[DFT-r2SCAN] CdAuSi3As5 (P1): formation energy = -0.08 eV/atom